First-principles data

According to rVV10, C28H20F4N6 (P21/m) (at 1.5 GPa) (remark: doubtful) has a minimum first-shell coordination distance d_min of F of 1.362 Å and a maximum first-shell bond length around fluorine of 1.362 Å.
At the r2SCAN+D3(BJ) level, C18H10F2N2O4 (P-1) (remark: doubtful: two programs disagree under rVV10) shows a minimum first-shell coordination distance d_min of F of 1.341 Å and a maximum first-shell bond length around fluorine of 1.341 Å.
According to r²SCAN, monoclinic ScOF (P2_1/c) has a minimum first-shell coordination distance d_min of F of 2.136 Å and a maximum first-shell bond length around fluorine of 2.276 Å.
According to HSE06+D3, C4Br2F6Te (C2/c) has a minimum first-shell coordination distance d_min of F of 1.307 Å and a maximum first-shell bond length around fluorine of 1.337 Å.
At the rVV10 level, XeC2O4F2 (C2/m) shows a minimum first-shell coordination distance d_min of F of 2.057 Å and a maximum first-shell bond length around fluorine of 2.057 Å.
At the r2SCAN+D3(BJ) level, C10H6Ga2F4N4 (C2/m) shows a minimum first-shell coordination distance d_min of F of 1.761 Å and a maximum first-shell bond length around fluorine of 1.761 Å.
According to r2SCAN+rVV10, NiOF3 (C2/m) has a minimum first-shell coordination distance d_min of F of 1.764 Å and a maximum first-shell bond length around fluorine of 2.033 Å.
At the r2SCAN+D3(BJ) level, C4H12F4O2Se2Sn2 (P-1) (under 2 GPa pressure) (remark: doubtful: two programs disagree under rVV10) shows a minimum first-shell coordination distance d_min of F of 2.042 Å.
At the r²SCAN level, CdHfF6 (P4/mmm) ((001) plane strained biaxially by -2.25%) (remark: doubtful: two programs disagree under PBEsol) shows a minimum first-shell coordination distance d_min of F of 1.909 Å and a strain component in the direction normal to (001) of 0.557 %.